DFT results

P1 S1 Y2 (space group R3̄m, #166) was studied in DFT (r2SCAN), where its density ρ equals 4.53 g/cm3, its decomposition energy ΔEd (compound minus competing phases) equals -5 meV atom⁻¹, its E_coh equals 5.79 eV/atom and its DOS at EF equals 0.31 per eV per atom. Within r²SCAN+rVV10, cubic RbPbBr3 (space group Pm-3m) is found to have a density ρ of 4.37 g/cm3, a decomposition energy ΔEd (compound minus competing phases) of 85 meV atom⁻¹ and an E_coh of 3.05 eV/atom. Within r²SCAN+rVV10, RhBS2 (space group I-42d) is found to have a density ρ of 5.30 g/cm3, a decomposition energy ΔEd (compound minus competing phases) of 326 meV atom⁻¹, an E_coh of 4.78 eV/atom and a DOS at EF of 0.12 per eV per atom. Cr1 F6 Hg1 K2 (space group Fm3̄m, #225) was studied in r²SCAN+U, where its density ρ equals 4.37 g/cm3 and its decomposition energy ΔEd (compound minus competing phases) equals 152 meV atom⁻¹. Within DFT (r2SCAN), La1 Ni2 Si2 (space group I4/mmm, #139) is found to have a density ρ of 6.37 g/cm3, a decomposition energy ΔEd (compound minus competing phases) of -9 meV atom⁻¹, an E_coh of 5.29 eV/atom and a DOS at EF of 0.71 per eV per atom. Within r²SCAN+rVV10, Cl6 Cs2 Sb1 Tl1 (space group R3̄, #148) is found to have a density ρ of 3.88 g/cm3, a decomposition energy ΔEd (compound minus competing phases) of 25 meV atom⁻¹ and an E_coh of 3.11 eV/atom. Within DFT (r2SCAN), hafnium diantimonide (HfSb₂) (space group P4/nmm, #129) is found to have a density ρ of 9.64 g/cm3, a decomposition energy ΔEd (compound minus competing phases) of 69 meV atom⁻¹, an E_coh of 4.22 eV/atom and a DOS at EF of 0.37 per eV per atom. Within DFT (r2SCAN), Cs2 F7 Pa1 (space group P6₃mc, #186) is found to have a density ρ of 5.00 g/cm3, a decomposition energy ΔEd (compound minus competing phases) of 52 meV atom⁻¹ and an E_coh of 5.11 eV/atom.